Computed values

MACE-MPA-0+D3(BJ) (machine-learned potential) predicts that Lu2GaBiO6 (P-6m2, No. 187) has a frequency of the lowest Γ-point optical mode (negative values denote imaginary frequencies) of -177.1 1/cm.
MACE-MPA-0 (machine-learned potential) predicts that NaLaO2 (I41/amd, No. 141) has a frequency of the lowest Γ-point optical mode (negative values denote imaginary frequencies) of 85.05 1/cm.
PET-MAD-S 1.6 (machine-learned potential) predicts that ordered K0.5Na0.5I (R-3m, No. 166) (-1.5% biaxial strain in the (0001) plane) has a frequency of the lowest Γ-point optical mode (negative values denote imaginary frequencies) of 54.91 1/cm.
PBEsol gives Ca2NH (P-3m1, No. 164) a frequency of the lowest Γ-point optical mode (negative values denote imaginary frequencies) of 182.0 1/cm and a mean electronic dielectric constant ε∞ of 5.601.
SevenNet-0+D3(BJ) (machine-learned potential) predicts that Mg2Zn5STe6 (R3m, No. 160) has a frequency of the lowest Γ-point optical mode (negative values denote imaginary frequencies) of 18.51 1/cm.
rVV10 predicts that YPbNI2 (P-6m2) has a frequency of the lowest Γ-point optical mode (negative values denote imaginary frequencies) of -43.49 1/cm.
PBE predicts that Mg4SnN4 (P-43m, No. 215) has a frequency of the lowest Γ-point optical mode (negative values denote imaginary frequencies) of 183.9 1/cm and a Δn (ne − no) of 0.000.
PBE+D3(BJ) predicts that AlCl3 (C2/m) (+1.5% biaxial strain in the (001) plane, other dimensions held) has a frequency of the lowest Γ-point optical mode (negative values denote imaginary frequencies) of 109.0 1/cm, a mean electronic dielectric constant ε∞ of 3.055 and a static refractive index n(0) averaged over directions of 1.748. Experiment gives unstrained AlCl3 (C2/m) a refractive index of 1.56 (at 589 nm).